{"compound": "Si(110) surface with all other surface sites capped by H", "system": "reaction GeH4(g) → GeH3* + H* (dissociative adsorption) at two bonded surface atoms (bare Ge and bare Ge), 1.25 nm² supercell", "method": "r²SCAN+rVV10", "interatomic distance of the newly created Ge-Ge bond in the reaction product [Å]": 2.43, "H-Ge bond length of the newly formed bond in the product [Å]": 1.54}